Simulation summary

formula & space group & functional & result \\
\hline
cubic PtTiSi & No. 216 & r2SCAN meta-GGA & cohesive energy with SOC 5.87 eV per atom \\
CrAuAl2 & P4/mmm & r²SCAN with spin–orbit coupling & magnetocrystalline anisotropy constant 2.67 MJ/m³; MAE 1.0 meV per magnetic atom \\